Computed values

r2SCAN meta-GGA gives Na8GeP4 in Fd-3m an energy spacing of the two uppermost valence bands of 0.00 eV.